First-principles data

DFT-r2SCAN run on ordered Zr0.5Ti0.5Si (space group Amm2, orthorhombic) finished: intrinsic resistivity at 300 K = 16.1 micro-ohm cm